Calculated properties

| formula | symmetry | theory | remark | result | measured |
|---|---|---|---|---|---|
| TiV4RuAg2 | P4/nmm | GGA-PBEsol | - | average volume per atom 14 Å³/atom | - |
| Tl4Sr8RhNb10ReO40 | P4/m | r²SCAN | - | formation energy per atom -2.8 eV/atom | - |
| B19 WIr | Pmma | r²SCAN | - | density ρ 20.99 g/cm³; E$_{coh}$ 7.85 eV/atom; DOS at the Fermi level 0.593 per eV per atom | - |
| stannic sulfide (SnS$_2$) | Imma | r²SCAN+rVV10 | - | density ρ 4.30 g/cm³; energy relative to competing phases 184 meV per atom; E$_{coh}$ 3.54 eV/atom; DOS at the Fermi level 0.01 per eV per atom | SnS2 (P-3m1): cohesive energy 3.49 eV per atom (heats of formation); SnS2 (hexagonal, P-3m1): density 4.5 g/cm³ |
| BiZr$_8$Te$_{15}$ | C2/m | r²SCAN | - | shear modulus G 15 GPa; tensile modulus 36 GPa | - |
| AlF3 | Fd-3m | r²SCAN | with most of the surface rearranged | Wulff-averaged surface energy 0.89 J m⁻²; Wulff shape flatness 1; equilibrium crystal shape (ECS) elongation 1; sphericity Ψ of the equilibrium particle shape 0.98; formation energy E$_f$ of 5 nm NPs -3.755 eV/atom | - |
| LiBaCuS$_2$ | Fddd | HSE | - | computed lowest direct bandgap 1.89 eV; computed band-gap energy (incl. SOC) 1.89 eV | - |
| ordered Ba$_{1.5}$Sr$_{0.5}$CaMoO$_6$(111) surface | P-4m2 | r²SCAN | - | surface energy per unit area 1.0 J m⁻² | - |